Simulation summary

| Formula | Space group | System | Theory | Remark | Result |
|---|---|---|---|---|---|
| PdNi | - | (100) film, about 13 Å thick ({111} on the underlying cubic axes), with Cu for the outermost Pd | vdW-DF-C09 | - | net magnetization 0.43 Bohr magnetons per atom |
| Pt1 S3 Se3 Sn2 | Cm | two-dimensional crystal, 2 ML | DFT-r2SCAN | doubtful | electron effective mass 1.79 m_e |
| thortveitite-type Cd2As2O7 | C2/m | (110) surface, 16.4 Å film | LAK | - | conduction band minimum below the vacuum level 5.10 eV |
| rutile MgF2 (001) | P42/mnm | 4.6 Å thick | DFT-r2SCAN | doubtful: it includes the strain energy of another functional's geometry | γ_surf 1.27 J/m2 |
| O8 Ti1 V3 | Cm | - | DFT-PBE | - | E_form -2.52 eV atom⁻¹ |
| Mg2 O3 Zn1 (001) | Immm | 9.1 Å thick | HSE06@PBE | - | calculated direct gap E_g,dir 2.982 eV |
| Hf1 Li7 Na1 O6 | P1 | - | DFT-PBEsol | - | electron effective mass 0.60 m_e |
| Ag9 Au1 In1 Sn1 | P4mm | neutral Ag-site vacancy (V_Ag) (next to 8 Ag and 4 Au), simulation box of 24 atoms | rSCAN | - | N(E) within ~0.4 eV of E_F 0.298 states/eV per atom |